Simulation summary

Within r2SCAN, a gamma-manganese tetraphosphide(110) slab (terminated by a half-occupied layer of P over P and MnP) is found to have a work function of 5.1 eV.

Within HSE06, Be on Al's site next to C on As's site in zinc-blende AlAs (F-43m) is found to have an Eb (EF = Ev + Eg/2, positive means attraction) of -0.79 eV and an Eb (n-type limit, EF = Ec, positive means attraction) of -0.79 eV.